Calculations on cubic Ni7Zn (space group Fm-3m, no. 225) with PBEsol yield a lowest zone-center optical phonon frequency (negative if imaginary) of 141.2 cm⁻¹.